Crystal  Space group  Functional  Maximum site-projected spin moment [μB]
rhombohedral Li2CoMn3O8  R3m, #160  PBE+U  2.848